1. ZrMo₃Hf₂Ta₂C₄N₄ in C2/m, no. 12: r2SCAN mean nearest-neighbour (NN) distance of zirconium for a coordination number of 6 2.259 angstrom, mean nearest-neighbour (NN) distance of molybdenum for a coordination number of 6 2.256 angstrom
2. Ba₂HfZrSn₄O₁₄ in C2, no. 5: HSE06 mean nearest-neighbour (NN) distance of zirconium for a coordination number of 6 2.107 angstrom, mean nearest-neighbour (NN) distance of hafnium for a coordination number of 6 2.088 angstrom
3. Zr₂TiPtS₈ in P2/m, no. 10: HSE06+D3 mean nearest-neighbour (NN) distance of zirconium for a coordination number of 6 2.534 angstrom
4. Hf₂ZrC₂N in Cm, no. 8: r2SCAN mean nearest-neighbour (NN) distance of zirconium for a coordination number of 6 2.331 angstrom, mean nearest-neighbour (NN) distance of hafnium for a coordination number of 6 2.303 angstrom
5. HfZr2TiC2N2 in C2/m: r2SCAN mean nearest-neighbour (NN) distance of zirconium for a coordination number of 6 2.303 angstrom
6. Zr₄TiC₄N in Imm2, no. 44: r2SCAN mean nearest-neighbour (NN) distance of zirconium for a coordination number of 6 2.319 angstrom
7. Mn₂Zr₃S₈ in C2/m, no. 12: HSE06 mean nearest-neighbour (NN) distance of zirconium for a coordination number of 6 2.558 angstrom
8. HfZr2S5Te in P1: HSE06+D3 mean nearest-neighbour (NN) distance of zirconium for a coordination number of 6 2.613 angstrom
9. SnZr₂STe₄Se in Cm, no. 8: PBEsol mean nearest-neighbour (NN) distance of zirconium for a coordination number of 6 2.789 angstrom
10. HfZrSn₆S₁₆ in Cm, no. 8: r2SCAN+D3(BJ) mean nearest-neighbour (NN) distance of zirconium for a coordination number of 6 2.563 angstrom, mean nearest-neighbour (NN) distance of hafnium for a coordination number of 6 2.539 angstrom
11. HfZr₃Ti₂S₄Se₈ in P1, no. 1: r2SCAN+D3(BJ) mean nearest-neighbour (NN) distance of zirconium for a coordination number of 6 2.616 angstrom
12. ZrTi₂Ni₄Si₄ in Immm, no. 71: r2SCAN mean nearest-neighbour (NN) distance of zirconium for a coordination number of 6 2.715 angstrom
13. Ge₂ZrSnS₂Se₆ in P1, no. 1: r2SCAN+rVV10 mean nearest-neighbour (NN) distance of zirconium for a coordination number of 6 2.687 angstrom
14. Zr₂WTiTe₈ in C2/m, no. 12: r2SCAN+rVV10 mean nearest-neighbour (NN) distance of zirconium for a coordination number of 6 2.874 angstrom
15. Hf₃Zr₂S₆Se₄ in Cm, no. 8: r2SCAN+D3(BJ) mean nearest-neighbour (NN) distance of zirconium for a coordination number of 6 2.622 angstrom
16. ZrCl₄ (zirconium chloride) in P2/c, no. 13: r2SCAN+D3(BJ) mean nearest-neighbour (NN) distance of zirconium for a coordination number of 6 2.498 angstrom
17. HfZr₃Mo₂Si₄ in Amm2, no. 38: r2SCAN mean nearest-neighbour (NN) distance of zirconium for a coordination number of 6 2.750 angstrom
18. NaHfZr₂O₆ in Cm, no. 8: r2SCAN mean nearest-neighbour (NN) distance of zirconium for a coordination number of 6 2.159 angstrom, mean nearest-neighbour (NN) distance of hafnium for a coordination number of 6 2.090 angstrom